1. WNbS2Se2 [R3m]: r²SCAN+rVV10 DOS within ~0.2 eV of EF 0.461 states/eV per atom
2. MgYAu4 [No. 216]: DFT-HSE06 (remark: without LO-TO splitting) maximum zone-center phonon frequency (no LO-TO splitting) 214 cm-1
3. GaAl2P2Sb [No. 119]: PET-MAD-S 1.6+D3(BJ) (machine-learned potential) lowest ω_opt(Γ) (< 0 if imaginary) 78.54 cm-1
4. β-NaN3: DFT-HSE06 calculated bandgap energy 5.45 eV
5. Ti2InC MAX phase, [0001] axis strained uniaxially by -2.25%: PET-OMat-S (machine-learned potential) (remark: without LO-TO splitting) maximum zone-center phonon frequency (no LO-TO splitting) 634 cm-1
6. SnSi2 [I-4m2], -2% biaxial strain in the (001) plane: PBEsol on HSE06 bands + SOC (remark: doubtful) mean mobility of electrons over crystal directions at 300 K 1064 cm²/(V s), electron mobility μn (avg. in strained plane, T = 300 K) 865.6 cm²/(V s), 300 K electron mobility, perpendicular to the plane of strain 1461 cm²/(V s), p-type carrier mobility at 300 K, perpendicular to the plane of applied strain 5708 cm²/(V s)
7. K3InP2 [No. 72]: DFT-HSE06 calculated bandgap energy 1.54 eV
8. InGaBP3 [No. 156], [0001] axis strained uniaxially by -3%: DFT-PBEsol elastic strain energy 10.50 meV atom⁻¹, uniaxial stress (+ tensile, − compressive) -5.881 GPa
9. CaMg2As2O8 [No. 147], constrained to the CaMg2P2O8 lattice: DFT-HSE06 calculated bandgap energy 5.99 eV
10. NbPtAl [No. 216]: DFT-r2SCAN (remark: doubtful) directionally averaged hole effective mass (harmonic mean) 0.153 mₑ
11. Na2ZnSiS4 [No. 82]: DFT-r2SCAN (remark: doubtful) directionally averaged hole effective mass (harmonic mean) 1.774 mₑ
12. Sr2CuAg3Te4 [No. 21]: optPBE-vdW ΔHf -0.66 eV atom⁻¹
13. ZnCN2 [No. 166]: vdW-DF-cx (remark: without LO-TO splitting) maximum zone-center phonon frequency (no LO-TO splitting) 2043 cm-1
14. IrCu3 [No. 139]: DFT-PBEsol DOS within ~0.2 eV of EF 0.800 states/eV per atom, mean Fermi speed 2.391 10⁵ m/s, arithmetic mean of the Voigt and Reuss shear moduli 62.99 GPa, isotropic Young's modulus in the Voigt–Reuss–Hill (VRH) scheme 172.2 GPa, stiffness matrix element C11 253.3 GPa, stiffness matrix element C12 198.4 GPa
15. MgZnSeTe [Cc]: DSH calculated minimum vertical band gap 3.263 eV
16. Cd2HgZnSe3S [Pmm2], -2.4% biaxial strain in the (001) plane: Stillinger-Weber (force field) lowest ω_opt(Γ) (< 0 if imaginary) 62.38 cm-1